Computed values

Formula; Symmetry; System; Functional; Lowest Γ-point phonon frequency excluding acoustic modes (imaginary reported as negative) [cm-1]
ScIrGa2; Cmcm; at 6 GPa; GGA-PBEsol; 58.96